Calculated properties

According to r2SCAN+U, Br6 Mn1 Np1 Rb1 (P-31c) has a magnitude of m_s(Mn) with SOC of 4.58 μ_B and a magnitude of m_s(Np) with SOC of 3.64 μ_B.
At the r2SCAN meta-GGA level, NdCrGe3 (P63/mmc) shows a NN Ge–Ge separation of 2.54 Å, a NN Cr–Ge separation of 2.55 Å and a NN Nd–Ge separation of 3.09 Å.